First-principles data

bilayer Sb4Te3Se3 by r2SCAN+rVV10 → normal stiffness 36.5 GPa/nm, shear stiffness 15.8 GPa/nm, gap between the layers' outermost nuclei 2.95 Å
bilayer Nb3WSe8 by r2SCAN+rVV10 → normal stiffness 76.9 GPa/nm, shear stiffness 19.4 GPa/nm, gap between the layers' outermost nuclei 3.07 Å
two-layer RhTeCl by r2SCAN+rVV10 (remark: this method failed a lab check: normal stiffness) → normal stiffness 45.6 GPa/nm
bilayer NbO2I by r2SCAN+rVV10 (remark: this method failed a lab check: normal stiffness) → normal stiffness 40.9 GPa/nm
CdI2 bilayer (space group No. 166) by r2SCAN+rVV10 (remark: this method failed a lab check: normal stiffness) → normal stiffness 32.9 GPa/nm
two-layer VSe2Br2 by r2SCAN+rVV10 → normal stiffness 43.0 GPa/nm, shear stiffness 10.6 GPa/nm, gap between the layers' outermost nuclei 2.46 Å
bilayer HfNBr (group 59) by r2SCAN+rVV10 (remark: this method failed a lab check: normal stiffness) → normal stiffness 37.3 GPa/nm
bilayer InGaS3 by r2SCAN+rVV10 → normal stiffness 44.4 GPa/nm, shear stiffness 11.4 GPa/nm, gap between the layers' outermost nuclei 2.50 Å
two-layer Ta2MoS6 by r2SCAN+rVV10 → normal stiffness 79.5 GPa/nm, shear stiffness 20.6 GPa/nm, gap between the layers' outermost nuclei 3.01 Å
two-layer VRhTe4 by r2SCAN+rVV10 → normal stiffness 77.0 GPa/nm, shear stiffness 22.7 GPa/nm, gap between the layers' outermost nuclei 2.68 Å
two-layer MoCoTeO6 by r2SCAN+rVV10 (remark: this method failed a lab check: normal stiffness) → normal stiffness 116 GPa/nm
two-layer AlSiTe3 by r2SCAN+rVV10 → normal stiffness 40.0 GPa/nm, shear stiffness 10.4 GPa/nm, gap between the layers' outermost nuclei 3.63 Å
two-layer Al2Si2O5(OH)4 by r2SCAN+rVV10 (remark: this method failed a lab check: normal stiffness) → normal stiffness 94.7 GPa/nm
La2GeI2 bilayer (space group No. 166) by r2SCAN+rVV10 (remark: this method failed a lab check: normal stiffness) → normal stiffness 30.0 GPa/nm
bilayer ZrCl2 by r2SCAN+rVV10 (remark: this method failed a lab check: normal stiffness) → normal stiffness 58.7 GPa/nm
two-layer KRe2O4F7 by r2SCAN+rVV10 (remark: this method failed a lab check: normal stiffness) → normal stiffness 64.3 GPa/nm
two-layer CaCl2(H2O)2 by r2SCAN+rVV10 (remark: this method failed a lab check: normal stiffness) → normal stiffness 94.7 GPa/nm
bilayer SnSe2 by r2SCAN+rVV10 → normal stiffness 42.5 GPa/nm, shear stiffness 15.9 GPa/nm, gap between the layers' outermost nuclei 3.09 Å
bilayer MnCl2 by r2SCAN+rVV10 (remark: this method failed a lab check: normal stiffness) → normal stiffness 44.2 GPa/nm
two-layer CaB2Se6 by r2SCAN+rVV10 → normal stiffness 106 GPa/nm, shear stiffness 14.7 GPa/nm, gap between the layers' outermost nuclei 2.06 Å
NbSe2 bilayer (space group No. 160) by r2SCAN+rVV10 → normal stiffness 74.6 GPa/nm, shear stiffness 17.2 GPa/nm, gap between the layers' outermost nuclei 3.11 Å
two-layer CrOBr by r2SCAN+rVV10 (remark: this method failed a lab check: normal stiffness) → normal stiffness 47.7 GPa/nm
two-layer WCu2Te4 by r2SCAN+rVV10 → normal stiffness 56.1 GPa/nm, shear stiffness 23.1 GPa/nm, gap between the layers' outermost nuclei 2.78 Å
bilayer SrB2Se6 by r2SCAN+rVV10 → normal stiffness 123 GPa/nm, shear stiffness 14.3 GPa/nm, gap between the layers' outermost nuclei 2.16 Å
two-layer CrSiTe3 by r2SCAN+rVV10 → normal stiffness 41.2 GPa/nm, shear stiffness 12.6 GPa/nm, gap between the layers' outermost nuclei 3.54 Å
two-layer LaGeI by r2SCAN+rVV10 (remark: this method failed a lab check: normal stiffness) → normal stiffness 31.7 GPa/nm
two-layer PdTe by r2SCAN+rVV10 → normal stiffness 157 GPa/nm, shear stiffness 46.3 GPa/nm, gap between the layers' outermost nuclei 2.61 Å
two-layer VAgP2Se6 by r2SCAN+rVV10 → normal stiffness 48.1 GPa/nm, shear stiffness 11.9 GPa/nm, gap between the layers' outermost nuclei 3.21 Å
two-layer ScTe3 by r2SCAN+rVV10 → normal stiffness 55.9 GPa/nm, shear stiffness 13.4 GPa/nm, gap between the layers' outermost nuclei 3.74 Å
two-layer ZrNBr by r2SCAN+rVV10 (remark: this method failed a lab check: normal stiffness) → normal stiffness 50.0 GPa/nm
two-layer TaRuS4 by r2SCAN+rVV10 → normal stiffness 86.6 GPa/nm, shear stiffness 21.4 GPa/nm, gap between the layers' outermost nuclei 2.52 Å
two-layer MoCu2S4 by r2SCAN+rVV10 → normal stiffness 53.8 GPa/nm, shear stiffness 18.4 GPa/nm, gap between the layers' outermost nuclei 2.61 Å